PBEsol gives Nb_4 on β-Si3N4(10-10) (4.5 NH2 nm⁻² and 4.5 NH nm⁻²) (minimum-energy configuration found, non-reacted with the surface) (remark: the same calculation in r2SCAN+rVV10 missed its lab check; rests on an intact structure that is metastable against reacting with the surface) an island binding energy per atom with respect to well-separated adatoms (> 0 if bound) of 2.86 eV, a formation energy per atom with respect to bulk metal of 2.96 eV and an energy cost of dividing into two surface-bound clusters with 2 and 2 atoms of 3.73 eV.
ωB97M-V//ωB97X-D3(BJ) predicts that gaseous V(tBu)Cl3⁻ (rearranged, anion of: (tert-butyl)trichlorovanadium) has a ground-state spin multiplicity (2S + 1) of 3.
r2SCAN on HSE06 geometries predicts that the B-Be pair (B_C–Be_C) in diamond (C) (charge 0, spin 1/2, about Cs symmetry, nucleus: Be with 3 C at 1.60 to 1.68 Å and 1 B at 2.03 Å, part of the defect, 1.68 Å from the atom with the most spin) (remark: probably depends on the cell's size) has a ⁹Be isotropic hyperfine interaction constant a of 3.24 MHz, an axial hyperfine constant (A∥ − a_iso)/2 of the ⁹Be nucleus of -2.66 MHz, a C_Q(⁹Be) of 2.79 MHz and a N↑ − N↓ in the atom's Voronoi cell of 0.068 electrons.
PBE0-D3(BJ)/SMD//B3LYP-D4 gives the reaction in which Br2 in water oxidizes the indium–arsenic bond of the InAs model cluster In(OH)2(H2O)-AsH2 (3 more waters included explicitly, 1 mol dm⁻³ etchant, oxidation proceeds stepwise) (remark: this method missed its lab check; the change with temperature is unreliable; rough, as its top isn't a saddle; the metal has fewer neighbors than in many solids, so may react far more easily than its film; the metal may hold too few waters; ωB97M-V's barriers on metals are below measured ones) a log10 of the Eyring rate constant per bond (s⁻¹) at 80 °C and 1 M etchant of 10.5.
PW6B95-D3(BJ)//ωB97X-D3(BJ) predicts that the gas-phase protolysis Si(CH3)3(N(CH3)2) + CH3SH → Si(CH3)3(SCH3) + HN(CH3)2 (remark: the same calculation in ωB97M-V missed its lab check on activation energies; part of the path wasn't followed, so the barrier may be higher) has an enthalpy of the singlet transition state relative to the separated reactants at 298 K of 78.7 kJ/mol.
RPBE on rescaled r2SCAN geometries predicts that the bound vacancy–chlorine pair in W (space group Pm-3n, #223) (lowest-energy W site) (remark: not checked against measurements) has a log10 of the vacancy concentration per host atom required to trap 50% of the Cl at 100 °C of -71.8, a log10 of the vacancy concentration per host atom required to trap 50% of the Cl at 400 °C of -40.1 and a log10 of the vacancy concentration per host atom required to trap 50% of the Cl at 800 °C of -25.5.
ωB97M-V/SMD//B3LYP-D4 predicts that Si–O bond cleavage in SiH(GeH3)2-OH (a cluster model of SiGe) by HF together with H3O⁺ in aqueous solution (reactants plus 3 explicit H2O, preformed etchant complex conc. 1 M, associative mechanism) (remark: this method missed its lab check; no saddle was found, so a constrained structure stands in for it) has a Gibbs free energy change ΔG on going from the separated reactants to the second TS (Si–O scission) at 25 °C of 12.1 kJ/mol.
r2SCAN+rVV10 gives the band of the O-H stretch of OH bonded to Ta (3 modes per cell) at the reacting site before the step Ta-O-H* + HfCl4 → Ta-O-HfCl3* + HCl (earlier: TaCl5 binds at O-H and loses Cl as HCl, then H2O replaces the grafted group's Cl with OH, releasing HCl (four times)) on hydroxylated α-cristobalite SiO2(101) (single silanols, 4.9 OH/nm²) (in-plane cell area of 1.6 nm²) (remark: not checked against measurements) a per-cell infrared absorption intensity for light polarized normal to the surface of 86 km/mol.
HSE06 on r2SCAN geometries gives an O atom (bonded to 4 In; 2.92 Å from the defect) at interstitial H (charge -1; as H on metal; nearest metals In at 1.8 Å, In at 2.3 Å, In at 2.7 Å, In at 3.0 Å and Ga at 3.2 Å) in amorphous In-Ga-Zn-O (In:Ga:Zn = 3:1:1) (remark: such values missed their lab check; a learned potential made the glass; usually not the lowest form at this charge) a ¹⁷O quadrupole coupling constant (C_Q) of -1.70 MHz.
LAK on r2SCAN geometries gives an In atom (bonded to 5 O at 2.09 to 2.28 Å) in indium gallium oxide (amorphous, 3 In per 1 Ga) (pristine, quenched model 7) (remark: such values missed their lab check, which had only other elements; a learned potential made the glass) a ¹¹⁵In NMR quadrupolar coupling parameter C_Q of -203 MHz.
LAK + defect scattering theory predicts that the N-vacancy pair (N_i–V_Ni) in Ni3Si (space group Pm-3m, #221) (remark: not checked against measurements; may not be converged with the cell's size) has a residual resistivity per atomic percent in the dilute limit of 61.7 μΩ cm per at.%.
rev-vdW-DF2 predicts that WCl5 adsorbed on bare Pt(111) (coverage 0.94 per nm², intact) (remark: the same calculation in r2SCAN+rVV10 missed its lab check) has an adsorption energy E_ads (negative = exothermic) of -2.56 eV.